Computed values

Q: What does r²SCAN+D3(BJ)-ATM give for the (110) face of Mg2NbPd3 in P4/mmm (4.1 Å thick film)?
A: The D(E) averaged from about 0.2 eV below to about 0.2 eV above E_F is 0.780 states/eV per atom.